First-principles data

r²SCAN run on MoNbP₃Ta (space group Amm2), neutral Ta-on-Mo antisite defect, 30-atom supercell, referenced to the pure elements finished: defect formation enthalpy ΔH_f = -0.54 eV
HISS run on Ni3Sn2Sb (space group Cmcm), (100) surface, 5.9 Å film (remark: doubtful) finished: work function Φ = 4.55 eV